MACE-MPA-0 (machine-learned potential) predicts that CdMgO4Zn2 (R3m) (remark: without LO-TO splitting) has an ω_max(Γ) of 551 cm-1.
PBEsol gives MnNi4Sb3Y2 (P-4m2) (remark: without LO-TO splitting) an ω_max(Γ) of 278 cm-1.
r²SCAN gives BC2Sc2 (I4/mmm) ((001) in-plane biaxial strain of +1.5%) (remark: without LO-TO splitting) an ω_max(Γ) of 1342 cm-1.
MEAM (force field) gives CrFeNi6 (P4/mmm) (remark: without LO-TO splitting) an ω_max(Γ) of 291 cm-1.
MACE-MPA-0 (machine-learned potential) gives Mn3FeNi12 (Im-3m) (remark: without LO-TO splitting) an ω_max(Γ) of 269 cm-1.
MACE-MPA-0 (machine-learned potential) predicts that Hg3MgSTe3 (R3m) (remark: without LO-TO splitting) has an ω_max(Γ) of 250 cm-1.
PBEsol predicts that NbSbTi (Pnma) (remark: without LO-TO splitting) has an ω_max(Γ) of 278 cm-1.
HSE06 gives AgBaCuSb2 (P4/nmm) (remark: without LO-TO splitting) an ω_max(Γ) of 167 cm-1.
PBEsol gives WNi4Al3 (I4/mmm) (remark: without LO-TO splitting) an ω_max(Γ) of 372 cm-1.
SevenNet-0 (machine-learned potential) gives Al4NbNi3Ru2 (P4mm) (remark: without LO-TO splitting) an ω_max(Γ) of 360 cm-1.
r²SCAN predicts that Bi6In2N (Fm-3m) (remark: without LO-TO splitting) has an ω_max(Γ) of 103 cm-1.
HSE06 gives MnGa2Al6 (P-62m) (remark: without LO-TO splitting) an ω_max(Γ) of 338 cm-1.
PET-OMat-S (machine-learned potential) predicts that AgCa2CoCuO2S2 (I-4m2) (remark: without LO-TO splitting) has an ω_max(Γ) of 565 cm-1.
PET-OMat-S (machine-learned potential) predicts that Al9Mo4NiRu2 (P4mm) (remark: without LO-TO splitting) has an ω_max(Γ) of 416 cm-1.
EAM (force field) predicts that Co4NiPt5 (P2/m) (remark: without LO-TO splitting) has an ω_max(Γ) of 245 cm-1.
PET-OMat-S (machine-learned potential) gives Ge11Sn (C222) (remark: without LO-TO splitting) an ω_max(Γ) of 268 cm-1.